First-principles data

| crystal | space group | case | method | remark | result | experiment |
|---|---|---|---|---|---|---|
| BeNaAgSnSe4 | I-4 | - | MS0 | - | hole mass (harmonic mean over directions) 1.112 m_e | - |
| SiSe2 | P-4m2 | freestanding sheet, 1-layer | LDA+SOC | - | hole mass (harmonic mean over directions) 0.510 m_e | - |
| CaTiIrGa | F-43m | - | TM | - | hole mass (harmonic mean over directions) 1.078 m_e | - |
| BeTl2GeTe4 | I-42m | - | r2SCAN meta-GGA | - | hole mass (harmonic mean over directions) 0.585 m_e | - |
| Sn2Te5 | C2/m | - | optB86b-vdW | - | hole mass (harmonic mean over directions) 0.176 m_e | - |
| In2Al2PSb3 | Cmm2 | - | DFT (PBEsol) | doubtful: the gap is so narrow that the bands may be inverted | hole mass (harmonic mean over directions) 0.093 m_e | - |
| In2AlGa3P4As2 | C2 | - | r2SCAN meta-GGA | - | hole mass (harmonic mean over directions) 0.213 m_e; shear modulus (Hill average) 43.72 GPa; Young's modulus (Hill average) 110.1 GPa; energy of mixing from InAl2P2As and InGa2P2As in the Imm2 structure -1.173 meV/atom; Poisson's ratio (Hill average) 0.259; Vickers hardness (empirical estimate) 6.602 GPa | - |
| RaPbTeO6 | P312 | - | DFT (PBEsol) | doubtful | hole mass (harmonic mean over directions) 2.656 m_e | - |
| LaYbH2O4 | Pm | - | TPSS | doubtful | hole mass (harmonic mean over directions) 2.056 m_e | - |
| CsBrClF | P63mc | - | r2SCAN meta-GGA | doubtful | hole mass (harmonic mean over directions) 4.715 m_e | - |
| Ba2MgF6 | P-3m1 | - | vdW-DF2 | - | hole mass (harmonic mean over directions) 1.772 m_e | - |
| Cu2ZnGa2Se2S3 | Cm | - | r2SCAN meta-GGA | - | hole mass (harmonic mean over directions) 0.658 m_e; median energy of the optical transitions 5.380 eV; energy of mixing from Cu2ZnGa2S5 and Cu2ZnGa2Se5 in the Cm structure 7.294 meV/atom | - |
| Cs2TaVCl12 | P2/m | - | DFT-LDA | doubtful | hole mass (harmonic mean over directions) 6.494 m_e | - |
| In5GaNP4As | R3 | - | r2SCAN meta-GGA | - | hole mass (harmonic mean over directions) 0.149 m_e; energy of mixing from In6NP4As and Ga6NP4As in the R3 structure -16.93 meV/atom | - |
| Ba2YO3F | P4/nmm | - | TM | - | hole mass (harmonic mean over directions) 1.210 m_e | - |
| Tl3AgH4 | Imm2 | - | EV93 | doubtful | hole mass (harmonic mean over directions) 0.470 m_e | - |
| ScSe2 | P-1 | freestanding sheet, 1-layer | rVV10 | doubtful | hole mass (harmonic mean over directions) 0.829 m_e | - |
| In10AlGaP12 | Cm | - | r2SCAN meta-GGA | - | hole mass (harmonic mean over directions) 0.202 m_e; energy of mixing from In5AlP6 and In5GaP6 in the Pm structure 0.150 meV/atom | - |
| Zn4Se2STe | I-42m | - | r2SCAN meta-GGA | - | hole mass (harmonic mean over directions) 0.340 m_e; shear modulus (Hill average) 30.78 GPa; Young's modulus (Hill average) 79.67 GPa; elastic constant C11 90.08 GPa; elastic constant C12 51.36 GPa; elastic constant C13 51.93 GPa | - |
| Mg2CuAs2O8 | P-1 | - | DFT (PBEsol) | doubtful | hole mass (harmonic mean over directions) 3.677 m_e | - |
| InGa2Te2Se | Cm | freestanding sheet, number of layers: 2 | r2SCAN+D3(BJ) | - | hole mass (harmonic mean over directions) 0.482 m_e | - |
| Sc2S2BrI | Pmm2 | sheet, 2 layers | r2SCAN+D3(BJ) | - | hole mass (harmonic mean over directions) 0.372 m_e | - |
| Pb2Sn2SeS2Te | Amm2 | - | r2SCAN+rVV10 | doubtful: the gap is so narrow that the bands may be inverted | hole mass (harmonic mean over directions) 0.084 m_e | - |
| Cs3RbAg2PAs | Pm | - | DFT (PBEsol) | - | hole mass (harmonic mean over directions) 1.198 m_e; energy of mixing from Cs4Ag2PAs and Rb4Ag2PAs in the Amm2 structure 2.670 meV/atom | - |
| Li3Ba2TaN4 | C2/c | - | r2SCAN meta-GGA | - | hole mass (harmonic mean over directions) 1.782 m_e | - |
| Hf2ZrS3Se3 | P31m | - | mTASK | - | hole mass (harmonic mean over directions) 0.368 m_e | - |
| Sc3GaAl2P6 | C222 | - | r2SCAN meta-GGA | doubtful: the gap is so narrow that the bands may be inverted | hole mass (harmonic mean over directions) 0.573 m_e | - |
| Ti3Fe5RuSi3 | Imm2 | - | DFT (PBEsol) | doubtful: the gap is so narrow that the bands may be inverted | hole mass (harmonic mean over directions) 0.330 m_e | - |
| zinc-blende CdSe | F-43m | - | vdW-DF3-opt1 | - | hole mass (harmonic mean over directions) 0.118 m_e | CdSe (P63mc): hole mass = 0.6 m_e |
| Sr2UNiO6 | Fm-3m | - | HSE06 hybrid DFT | doubtful | hole mass (harmonic mean over directions) 1.179 m_e; shear modulus (Hill average) 55.27 GPa; Young's modulus (Hill average) 145.6 GPa; elastic constant C11 211.9 GPa; elastic constant C12 92.66 GPa; elastic constant C44 52.54 GPa | - |
| LaH2Cl | R-3m | freestanding sheet, number of layers: 2 | r2SCAN+D4 | - | hole mass (harmonic mean over directions) 0.346 m_e | - |
| Pb5CdS6 | C2/m | - | EV93 | - | hole mass (harmonic mean over directions) 0.516 m_e | - |